Computed values

1. the gas-phase dissociation TaOCl3 → TaCl3 + O: CCSD(T)//ωB97X-D3(BJ) (remark: not checked against measurements; a ground state's spin is unsure) bond dissociation energy at 0 K 8.17 eV
2. gas-phase dissociative electron attachment e⁻ + BMe2(OSiH3) → BMe2⁻ + SiH3O: r2SCAN-D4//ωB97X-D3(BJ) (remark: not checked against measurements) thermochemical threshold energy at 0 K 6.23 eV
3. cluster of 6 Nb atoms on Cu(111), most stable configuration found, no reaction with the surface: RPBE (remark: the same calculation in r2SCAN+rVV10 missed its lab check; a larger cell may hold a lower, longer shape) binding energy per atom against isolated adatoms (positive if bound) 2.01 eV, energy to detach one atom as an isolated adatom 2.37 eV, energy per atom relative to the bulk metal 1.41 eV, binding energy per atom against free atoms (positive if bound) 4.97 eV, energy to split into adsorbed clusters of 4 and 2 atoms 1.84 eV, energy to split into adsorbed clusters of 3 and 3 atoms 2.01 eV
4. [VO2(H2O)4]⁺(aq) + H2O2(aq) ⇌ [VO(O2)(H2O)4]⁺(aq) + H2O, ligand, in any protonation state: peroxide: ωB97M-V/SMD//B3LYP-D4 with 12 explicit outer waters plus a DLPNO-CCSD(T) correction found without them (remark: not checked against measurements, and ωB97M-V/SMD's mean absolute error on binding constants is 1.8 log units) log10 of the equilibrium constant at 25 °C 5.6
5. the reaction SiH2SiH2* → 2 SiH2* on Ni-terminated δ-Ni2Si(100) (axes b < a < c): RPBE//rev-vdW-DF2 (remark: not checked against measurements) reaction energy (each species adsorbed separately) 0.16 eV
6. amorphous oxide of In and Zn in the atomic ratio 1:5, O atom (bonded to 4 Zn; 3.02 Å from the defect) at an O vacancy (charge 0; the missing O was bonded to 1 In and 3 Zn; nearest metals Zn at 1.7 Å, Zn at 1.8 Å, Zn at 2.1 Å, In at 2.2 Å and Zn at 2.9 Å): DFT-r2SCAN (remark: such values missed their lab check; a learned potential made the glass; it may ionize in a larger cell) quadrupole coupling C_Q of ¹⁷O -2.63 MHz, field-gradient asymmetry η 0.65
7. the reaction TiCl4(g) + 4 SiH2I2(g) → TiSi2(s) + 2 SiI2(g) + 4 HCl(g) + 4 HI(g): ωB97M(2) with measured sublimation enthalpies and rev-vdW-DF2's formation energy of the solid (remark: the same calculation in ωB97M-V missed its lab check) reaction enthalpy at 298 K 7.56 eV
8. one Ru adatom on the W(110) surface biaxially compressed by 1.5%: r2SCAN+rVV10 distance to the nearest W atom (at its lowest site) 2.40 Å, height above the clean surface's outermost atom (at its lowest site) 1.82 Å, Bader charge (at its lowest site) -0.62 e, magnitude of its Hirshfeld spin moment (at its lowest site) 0.00 μB
9. antiparallel bilayer HfS2 sliding from AbC AcB to AbC BaC stacking, 2 GPa out-of-plane compression, bottom-to-top site notation, anions capitalized: DFT (LDA) (remark: the same calculation in r2SCAN+rVV10 missed its lab check) width of a shear domain wall (Frenkel-Kontorova model) 3.51 nm
10. isolated neutral Xe–La atom pair, lowest-lying state found, classical elastic scattering, repulsive part of the interaction, Xe initially at rest, vs. La lab kinetic energy: scalar-relativistic r2SCAN (remark: not checked against measurements) nuclear stopping cross section (at 206 eV) 706 eV Å², nuclear stopping cross section (at 617 eV) 1270 eV Å², nuclear stopping cross section (at 2058 eV) 2250 eV Å², nuclear stopping cross section (at 6174 eV) 3550 eV Å²
11. cleavage of the Al–O bond of the aluminum silicate cluster model Al(OH)2(H2O)-OSi(OH)3 by HF2⁻ in water, with 3 extra explicit water molecules and 1 M etchant, route where the new group first attaches to the metal: r2SCAN-D4/SMD//B3LYP-D4 (remark: this method missed its lab check; the metal has fewer neighbors than in many solids, so may react far more easily than its film; the metal may hold too few waters; ωB97M-V's barriers on metals are below measured ones; forms with a further bridge, which can be much lower, were left out) Gibbs energy barrier at 25 °C (largest rise from the reactants or any minimum reached first) 46.5 kJ/mol, log10 of the Eyring rate per bond in s⁻¹ (25 °C, 1 mol/L of etchant) 4.6
12. Si, point defect Zr_{i}, charge +1, spin 3/2, about Td symmetry, nucleus: Si with 4 Si at 2.35 to 2.36 Å, 8.06 Å from the atom with the most spin, mean of 24 alike: DFT-HSE06 net spin on the atom (in its Voronoi cell) 0.004 electrons, net s spin on the atom (in its PAW sphere) 0.001 electrons, net p spin on the atom (in its PAW sphere) 0.001 electrons
13. cyclo[C(CH2CH3)CH2CH2CH2CH] adsorbed on RuSi(110) (CsCl structure) with mixed Ru/Si termination: detailed balance with unit sticking on rev-vdW-DF2 (remark: this method missed its lab check on binding energies) log10 of the desorption rate constant in s⁻¹ (200 °C) 8.7, log10 of the desorption rate constant in s⁻¹ (300 °C) 10.3, log10 of the desorption rate constant in s⁻¹ (400 °C) 11.4
14. monoclinic HfO2 in P2_1/c, monoclinic, point defect V_{O}, charge -1, spin 1/2, on the O site with 4 Hf at a mean 2.20 Å, about C1 symmetry, nucleus: O with 3 Hf at 2.04 to 2.12 Å, 5.14 Å from the atom with the most spin: PBEsol on HSE06 geometries isotropic ¹⁷O hyperfine coupling a -5.46 MHz, axial ¹⁷O hyperfine coupling b (A∥ = a + 2b) -0.58 MHz, quadrupole coupling eQVzz/h of ¹⁷O -0.79 MHz, net spin on the atom (in its Voronoi cell) 0.005 electrons
15. (10-10) surface of β-Si3N4 with NH2 and NH coverages of 4.5 and 4.5 nm⁻², surface N atom (bonded to 2 H and Si; accepting an H bond from N, donating an H bond to N; level with the surface's top heavy atom; one of 6 alike): r2SCAN on r2SCAN+rVV10 geometries Bader charge of N (ground state) -1.63 e, Bader charge of N (with the core hole, counting its charge) -1.41 e
16. reaction AlH3(N(CH3)3)* → AlH3* + N(CH3)3* on Al-terminated RuAl(100) precovered with 1.9 tmm per nm², 1.07 nm² cell, tmm: trimethylenemethane: rev-vdW-DF2 (remark: this method missed its lab check on clean surfaces' barriers; no saddle was found on the path) energy of the proposed path's top above the adsorbed reactant 0.92 eV, energy of the proposed path's top relative to the gas-phase reactant -1.23 eV, energy of the proposed path's top less that on the clean surface, both relative to the gas 0.13 eV
17. amorphous InGaZnO_x (In/Ga/Zn molar ratio 5/1/6), Zn atom (bonded to 5 O; 3.92 Å from the defect) at an O vacancy holding one H (charge +1; as H on metal; the missing O was bonded to 1 In, 1 Ga and 2 Zn; nearest metals Ga at 1.8 Å, Zn at 2.0 Å, In at 2.1 Å, Zn at 2.7 Å and Zn at 3.0 Å): HSE06 on r2SCAN geometries (remark: such values missed their lab check; a learned potential made the glass) quadrupole coupling C_Q of ⁶⁷Zn 21.9 MHz
18. rutile SnO2 in P42/mnm, Ga on Sn's site, charge 0, spin 1/2, about C2v symmetry, nucleus: Ga with 6 O at 1.90 to 2.20 Å, part of the defect, 2.2 Å from the atom with the most spin: DFT-HSE06 (remark: the isotropic part lacks core polarization) principal ⁶⁹Ga hyperfine value (smallest in size) -26.0 MHz, principal ⁶⁹Ga hyperfine value (middle in size) -26.4 MHz, principal ⁶⁹Ga hyperfine value (largest in size) -26.5 MHz
19. amorphous In-Ga-Zn oxide (In:Ga:Zn = 1:3:2), O atom (bonded to 2 Ga and 1 Zn; 3.23 Å from the defect) at interstitial H (charge -1; as H on metal; nearest metals Zn at 1.6 Å, Ga at 1.8 Å, Zn at 2.8 Å, Zn at 2.9 Å and Ga at 2.9 Å): HSE06 on r2SCAN geometries (remark: such values missed their lab check; a learned potential made the glass; usually not the lowest form at this charge) quadrupole coupling C_Q of ¹⁷O 5.10 MHz
20. amorphous TiO2 with 4.1 OH/nm², reaction [C2H5O]* + MoO2Cl2 → Cl* + [C2H5O]MoO2Cl at a full inhibitor layer of ethanol (bound by EtOH + OH* → C2H5O* + H2O; 4.1 per nm²), A = 1.46 nm², P = 10 Pa: transition-state theory on rev-vdW-DF2//r2SCAN+rVV10 (remark: not checked against measurements; no saddle was found; one patch of a glass that a learned potential made; the products lie above the transition state; with estimated vibrations) log10 of the reaction probability per collision (400 °C) -0.1
21. AlCl/Rh(211), periodic surface cell of 1.07 square nanometres: rev-vdW-DF2 work function (13.1 per nm²) 5.45 eV, mean Bader charge per adsorbate (13.1 per nm²) 1.15 e
22. amorphous Al2O3 with 7.2 OH per nm², Cl atom (bonded to Sn; Cl-Sn 2.39 Å; one of 2 alike) of intact adsorbed SnCl4, coverage 0.90 per nm²: PBEsol ΔSCF on r2SCAN+rVV10 geometries (remark: its lab check passed, but had no case like this; one small patch, and a learned potential made the glass; the surface is metastable, as it has a lower form) core-level Cl 2p3/2 binding energy (from the vacuum level of the adsorbate-free surface, calibrated to one measured line) 203.85 eV
23. AlF/Mo(110) adsorption system: RPBE//rev-vdW-DF2 (remark: the same calculation in rev-vdW-DF2 missed its lab check) adsorption energy (negative if bound) -2.29 eV, formation energy (against Al(s), HF(g) and H2(g)) -2.24 eV
24. S/CoSi2(111), Si-terminated, CaF2-type substrate, one adsorbed S atom per cell, termination with the outermost layer 0.77 Å above the (Co) layer beneath it, 147 Å² surface supercell: r2SCAN + Boltzmann transport (remark: this method missed its lab check on pure metals) diffuseness 1 - p of electron scattering (share of drift momentum lost, 0 if specular) 0.571, added resistivity times thickness per surface of a thick film 10.78 μΩ cm nm, diffuse-scattering cross-section per defect 37.8 Å², rise in resistivity times thickness over the clean surface's, scaled to one defect per nm² 7.14 μΩ cm nm